Formula	Space group	Method	Shortest H–C bond length [Å]	Shortest C–O bond length [Å]	dNN(C–C) [Å]	Shortest Ca–O bond length [Å]
C8H4CaO4	P21/c	r²SCAN+rVV10	1.08	1.26	1.39	2.32